Simulation summary

When La6PdI10 [I4/mmm] is calculated with r2SCAN+rVV10, the calculated density is 6.22 g/cm3, the formation energy with respect to competing phases is 54 meV atom⁻¹, the crystal binding energy relative to isolated atoms is 4.11 eV/atom and the total DOS at the Fermi energy is 0.50 per eV per atom.

We ran r2SCAN+rVV10 on CsPaSe3 [R-3m] and found that its ΔEf is -1.61 eV/atom.